Li4NH (I41/a)
functional: an independent-particle absorption spectrum (r2SCAN, shifted to HSE06's gap)
calculated optical absorption edge minus bandgap: 0.41 eV
birefringence at 589 nm: 0.148
refractive index n (λ = 589 nm): 2.20

orthorhombic Zn2GaO2N (#36)
functional: an independent-particle absorption spectrum (r2SCAN, shifted to HSE06's gap)
calculated optical absorption edge minus bandgap: 0.02 eV
birefringence at 589 nm: 0.028
refractive index n (λ = 589 nm): 2.13

monoclinic lead vanadium oxide (Pb2V3O9) (#9), gap: own, wavelength: 589, thickness: 100
functional: r2SCAN+U
calculated optical absorption edge minus bandgap: 0.78 eV
calculated Kane energy at the minimum direct band gap: 0.00 eV
refractive index n (λ = 589 nm): 2.56
birefringence at 589 nm: 0.086

hexagonal perovskite RbMgH3 (P63/mmc)
functional: an independent-particle absorption spectrum (r2SCAN, shifted to HSE06's gap)
calculated optical absorption edge minus bandgap: 1.26 eV
birefringence at 589 nm: 0.003
refractive index n (λ = 589 nm): 1.83

orthorhombic CuAlSeS (#24)
functional: an independent-particle absorption spectrum (r2SCAN, shifted to HSE06's gap)
calculated optical absorption edge minus bandgap: 0.17 eV
birefringence at 589 nm: 0.005
refractive index n (λ = 589 nm): 2.59

orthorhombic strontium yttrium scandium telluride (SrYScTe4) (#62)
functional: an independent-particle absorption spectrum (r2SCAN, shifted to HSE06's gap)
calculated optical absorption edge minus bandgap: 0.61 eV
birefringence at 589 nm: 0.371
refractive index n (λ = 589 nm): 3.54

orthorhombic scandium sulfide (Sc2S3) (#70)
functional: an independent-particle absorption spectrum (r2SCAN, shifted to HSE06's gap)
calculated optical absorption edge minus bandgap: 0.81 eV
birefringence at 589 nm: 0.007
refractive index n (λ = 589 nm): 2.87

Cs2Ti5O11 (C2/m), gap: own, wavelength: 589, thickness: 500
functional: r²SCAN
calculated optical absorption edge minus bandgap: 0.04 eV
calculated Kane energy at the minimum direct band gap: 0.26 eV
refractive index n (λ = 589 nm): 2.05
birefringence at 589 nm: 0.131

monoclinic Cu2MgSiTe3Se (#8)
functional: an independent-particle absorption spectrum (r2SCAN, shifted to HSE06's gap)
calculated optical absorption edge minus bandgap: 0.16 eV
birefringence at 589 nm: 0.259
refractive index n (λ = 589 nm): 3.37

orthorhombic CaAg2SiSe4 (#23), gap: own, wavelength: 589, thickness: 500
functional: r²SCAN
calculated optical absorption edge minus bandgap: 1.52 eV
calculated Kane energy at the minimum direct band gap: 0.05 eV
refractive index n (λ = 589 nm): 2.78
birefringence at 589 nm: 0.283

chalcopyrite LiInTe2 (#122)
functional: an independent-particle absorption spectrum (r2SCAN+rVV10, shifted to HSE06's gap)
calculated optical absorption edge minus bandgap: 0.08 eV

monoclinic lutetium molybdenum oxide (Lu2MoO6) (#15), gap: HSE06, wavelength: 589, thickness: 500
functional: an independent-particle absorption spectrum (r2SCAN, shifted to HSE06's gap)
calculated optical absorption edge minus bandgap: 0.59 eV
refractive index n (λ = 589 nm): 2.24
birefringence at 589 nm: 0.127

SrV2O5 (Pmmn), gap: HSE06, wavelength: 319, thickness: 500
functional: an independent-particle absorption spectrum (r2SCAN+U, shifted to HSE06's gap)
calculated optical absorption edge minus bandgap: 0.07 eV
refractive index n (λ = 319 nm): 2.27
birefringence at 319 nm: 0.552

4H-ZnS
functional: an independent-particle absorption spectrum (r2SCAN, shifted to HSE06's gap)
calculated optical absorption edge minus bandgap: 0.03 eV
birefringence at 589 nm: 0.010
refractive index n (λ = 589 nm): 2.37
expt.: ZnS (wurtzite, P63mc): size of the birefringence = 0.02; ZnS (β, F-43m): refractive index = 2.36 (single crystal, at 600 nm)

ilmenite-type ZnMnO3
functional: an independent-particle absorption spectrum (r2SCAN, shifted to HSE06's gap)
calculated optical absorption edge minus bandgap: 0.06 eV
birefringence at 589 nm: 0.110
refractive index n (λ = 589 nm): 2.57

orthorhombic Au2(SeO3)2(SeO4) (#36)
functional: an independent-particle absorption spectrum (r2SCAN, shifted to HSE06's gap)
calculated optical absorption edge minus bandgap: 0.59 eV
birefringence at 589 nm: 0.257
refractive index n (λ = 589 nm): 2.09